{"compound": "Cd₃STe₂", "space_group": "Imm2", "method": "DFT (LDA)", "hole conductivity effective mass (directional harmonic mean) [m_0]": 0.112}
{"compound": "Sr₄Sb₂Se", "space_group": "I4/mmm", "method": "SevenNet-l3i5 (machine-learned potential)", "remark": "without LO-TO splitting", "ω_max(Γ) [cm⁻¹]": 236}
{"compound": "TiMnCoGa", "space_group": "F-43m", "system": "(001)-plane biaxial strain: -1.6%", "method": "DFT-PBEsol", "magnetic moment [μ_B/atom]": 0.23}
{"compound": "NbRu3O8", "space_group": "C2/m", "system": "-1% biaxial strain in the (001) plane", "method": "DFT-PBEsol", "calculated energy band gap [eV]": 0.00}